Simulation summary

rev-vdW-DF2 run on Ir(CH2CHCH2)(CO)3 on CO/Ir(111) at a precoverage of 5.6 CO/nm², supercell area of 1.61 nm² (remark: a bond is so stretched that an adsorbate may be little more than its pieces; a ligand is bound by another atom than usual; an adsorbed state may be short-lived) finished: shortest bond from adsorbate Ir to surface Ir = 2.70 Å, shortest bond from adsorbate C to surface Ir = 1.96 Å, longest Ir-C bond length within the adsorbate = 2.26 Å, longest C-C bond length within the adsorbate = 1.43 Å, longest C-O bond length within the adsorbate = 1.24 Å